First-principles data

DFT-r2SCAN gives an O vacancy with added 2 Cl near the interface of SiO2 on Si(001) (model 2) (at a depth of 0.8 Å in the Si from interface 1) (remark: one site in one model; one charge is only metastable; includes a wider rearrangement of the stack; the same calculation in HSE06 missed its lab check) a transition level above valence band of Si (+2/0) of -1.09 eV, a transition level above valence band of Si (+1/0) of -2.01 eV and a transition level above valence band of Si (0/-1) of 2.41 eV. DFT-r2SCAN gives an N vacancy with added 2 H near the interface of Si3N4 on Si(001) (2.1 Å into the amorphous Si3N4 from interface 1) (remark: one site in one model; one charge is only metastable; includes a wider rearrangement of the stack; the defect moves or rebonds away from this site; the same calculation in HSE06 missed its lab check) a transition level above valence band of Si (+3/-1) of -0.17 eV and a transition level above valence band of Si (0/-1) of -0.85 eV. DFT-HSE06 predicts that near-interfacial V_O (H added) in Si4O5N2/Si(001) (at a depth of 1.5 Å in amorphous Si4O5N2 from interface 1) (remark: one site in one model; the passivant doesn't stay bonded at the defect; this method missed its lab check) has a transition level above valence band of Si (+1/-1) of 0.72 eV. HISS gives an O vacancy near the interface of HfO2/SiO2 on Si(001) (model 2) (3.7 Å from the second SiO2/HfO2 interface, numbered 3, into amorphous HfO2, 3 Hf bonded) (remark: one site in one model; a metastable level in HSE06; a lower structure may be missing; the same calculation in HSE06 missed its lab check) a transition level above valence band of Si (+2/+1) of 1.38 eV. TASK predicts that hafnium on the silicon site near the HfO2/silicon(001) interface (0.4 Å deep in amorphous HfO2, measured from interface 2, the lower (001) face of Si, at a site with 2 O and 2 Si nearest neighbours) (remark: one site in one model; one charge is only metastable; includes a wider rearrangement of the stack; the same calculation in HSE06 missed its lab check) has a transition level above valence band of Si (0/-1) of 1.44 eV.